Computed values

At the HSE06 level, triiron silicide [Fm-3m, cubic] (-1.2% uniaxial strain parallel to [001]) shows a computed band-gap energy of 0.00 eV. Measurements on unstrained Fe3Si (Fm-3m) find a band gap of 0 eV (metallic, no gap).

At the r2SCAN level, RuRhCo₆ [Pmm2, orthorhombic] (biaxially strained by -2% in the (001) plane) shows a computed band-gap energy of 0.00 eV.

According to BEEF-vdW, Cd₄Sb₂Se [I4/mmm, tetragonal] (fixed Cd₄Sb₂S cell) has a computed band-gap energy of 0.00 eV.

According to HSE06, Y5NiSe4 [I4/m] (+2.4% biaxial strain in the (001) plane) has a computed band-gap energy of 0.00 eV.

At the LMBJ level, SiGeO4 [I-4] (+5.4% shear strain between [100] and [001]) shows a computed band-gap energy of 7.83 eV.

According to SOGGA, Y2FeC [Immm] (-0.5% biaxial strain in the (001) plane) has a computed band-gap energy of 0.00 eV.

According to HSE06, Hg₂Zn₅Te₇ [I-4m2, tetragonal] has a computed band-gap energy of 1.18 eV.

According to TASK, Rb₂CuRhF₆ [Fm-3m, cubic] has a computed band-gap energy of 1.02 eV.